Calculated properties

PBEsol run on Ge3Si7 (R3m) finished: a = 3.889 Å, unit-cell parameter c = 47.60 Å
PBE run on AlGaNP (No. 160), silicon replacing aluminum, site fraction 1/7 finished: a = 3.490 Å, unit-cell parameter c = 17.83 Å, ⟨d_NN⟩ (dopant site, 3-fold coordination) = 1.921 Å, relative change in volume per atom = 0.098 %
SevenNet-l3i5 (machine-learned potential) run on Ge3Si3N8 (P-6), neutral Si-on-Ge antisite, 28-atom cell, from the pure elements finished: energy of formation = -2.44 eV
HSE06@PBE run on (010) ordered In₀.₅Al₀.₅N surface (No. 26), d_slab = 5.8 Å finished: calculated E_g^dir = 2.508 eV [lab value: In0.5Al0.5N (alloy, wurtzite, P63mc): optical gap 2.56 eV (film, sputtered on sapphire, degenerate n-type 10^20-10^21 cm-3, Burstein-Moss shifted)]